First-principles data

BaZn2Si2 (space group I4/mmm), (100) surface, 4.4 Å film by HSE => vacuum work function 2.88 eV